Simulation summary

compound, symmetry, system, theory, remark, result
TiAgB, Cmcm, +2.4% biaxial strain parallel to (100), TM, -, volume 12.7 Å³ per atom
SnTi₂Se₆, R-3, -, r2SCAN+D3(BJ)-ATM, -, density of states within about 0.2 eV of the Fermi level 0.200 states/eV per atom
Li₂PbGeS₄, I-42m, -, WC, -, volume 20.7 Å³ per atom
La₂CuAu, Amm2, -, vdW-DF-C09, doubtful: it includes the strain energy of another functional's geometry, formation energy -0.41 eV per atom
GaAl4N5, Immm, -3% uniaxial strain along [010], r²SCAN, without LO-TO splitting, highest zone-center phonon 789 cm⁻¹
Ta₃WCo₂, Fmm2, -0.75% biaxial strain parallel to (001), r²SCAN, -, lattice constant a 4.866 Å; lattice constant b 8.537 Å; lattice constant c 8.570 Å; density 15.76 g/cm³; mean distance to the nearest neighbour 2.528 Å; shortest distance from W to its first shell of neighbours 2.571 Å
Cs₂ThPbS₄, P2/m, -, MS0, doubtful, hole mass (harmonic mean over directions) 0.602 m_e
LiCuS, P-6m2, -, HSE, -, calculated smallest direct gap 1.901 eV
A15 Cr₃Pt, -, 6 GPa, optB86b-vdW, without LO-TO splitting, highest zone-center phonon 261 cm⁻¹
Mo2Ru4AgAl, R-3m, -, r²SCAN, -, density 10.50 g/cm³; mean distance to the nearest neighbour 2.586 Å; lattice constant a 4.336 Å; lattice constant c 21.31 Å; mean distance from the Ag site to its 14 nearest neighbours 2.858 Å
ordered PtZr₀.₅Ti₀.₅S₂Se₂, C2/m, -, SevenNet-0+D3(BJ) (machine-learned potential), -, shear modulus (Hill average) 16.49 GPa; Young's modulus (Hill average) 45.02 GPa; Poisson's ratio (Hill average) 0.365
ScCuNiSn, F-43m, -, PET-OMat-S (machine-learned potential), -, bulk modulus 115 GPa
Ba₂Au₂Sn, Immm, +3% biaxial strain parallel to (100), r²SCAN, -, lowest optical phonon at the zone centre (negative if imaginary) 49.38 cm⁻¹
hexagonal InGaO₃, -, -, r²SCAN, without LO-TO splitting, highest zone-center phonon 674 cm⁻¹
SnGe3C2, P3m1, -1.6% biaxial strain in the (0001) plane, r²SCAN, -, volume 16.5 Å³ per atom
TaPt₆Al, P4/mmm, -, GGA-PBEsol, -, density of states within about 0.2 eV of the Fermi level 0.203 states/eV per atom; shear modulus (Hill average) 111.2 GPa; Young's modulus (Hill average) 293.0 GPa; elastic constant C11 382.4 GPa; elastic constant C12 212.5 GPa; elastic constant C13 210.7 GPa